First-principles data

- TaMo2 (Cmme): r2SCAN+SOC calculated band gap 0.00 eV
- KSe (Immm): r²SCAN calculated band gap 1.26 eV